Simulation summary

formula  symmetry  case  measured  theory  remark  result
ordered RbLiTe$_{0.5}$Se$_{0.5}$  Imma, no. 74  -1% axial strain in the [001] direction  -  DD-r2SCANH+SOC  -  calculated band gap 3.9 eV
Sr2Zn3Al5  P-4m2  -  -  DFT-PBEsol  -  lowest Γ-point phonon frequency excluding acoustic modes (imaginary reported as negative) 70.76 1/cm; phonon contribution to the basal-plane electrical resistivity at room temperature 14.96 μΩ·cm; c-axis electron-phonon resistivity at room temperature 26.51 μΩ·cm; e-ph coupling constant 0.387; electronic MFP λ$_e$ (T = 300 K) 9.112 nm
Hf8Rh2AgAu  I4/mmm  -3% biaxial strain in the (110) plane, other dimensions held  -  DFT (r2SCAN)  -  lowest Γ-point phonon frequency excluding acoustic modes (imaginary reported as negative) 62.75 1/cm
ordered BaSe$_{0.5}$S$_{0.5}$  P4/mmm, no. 123  -  -  TM  -  cell volume per atom 34 Å³ per atom
HfSnO4  I-4m2  +0.8% biaxial strain in the (110) plane  -  DFT-PBEsol  -  cell volume per atom 14 Å³ per atom
NiZrF$_6$  Fm$\bar{3}$m, no. 225  -0.75% (001) biaxial strain  -  hybrid DFT (HSE06)  -  theoretical density 3.442 g/cc; mean NN distance 1.990 angstrom; minimum first-shell coordination distance d$_{min}$ of Zr 1.998 angstrom; first-shell Zr bond distance (max.) 2.006 angstrom; out-of-plane strain normal to (001) 0.211 %
V$_4$GaSiC$_2$  P$\bar{6}$m2, no. 187  -  -  hybrid DFT (HSE06)  -  lowest Γ-point phonon frequency excluding acoustic modes (imaginary reported as negative) 118.3 1/cm
SrNiRuGe2  I-4m2  -  -  hybrid DFT (HSE06)  -  cell volume per atom 18 Å³ per atom
HfVCSi  Pmn2$_1$, no. 31  -  -  optB88-vdW  doubtful: it includes the strain energy of another functional's geometry  ΔH$_f$ -0.4 eV per atom
LaFBr$_2$  P6$_3$/mmc, no. 194  +0.75% axial strain in the [11$\bar{2}$0] direction  -  PET-MAD-S 1.6+D3(BJ) (machine-learned potential)  -  cell volume per atom 27 Å³ per atom
ordered YSc$_{0.5}$In$_{0.5}$N$_2$  Cmmm, no. 65  -  -  optB88-vdW  -  lowest Γ-point phonon frequency excluding acoustic modes (imaginary reported as negative) 88.68 1/cm
monoclinic gallium sesquisulfide  -  -  formation enthalpy = -516.3 kJ/mol, or -1.07 eV/atom (298 K)  DFT (r2SCAN)  -  ΔH$_f$ -0.8 eV per atom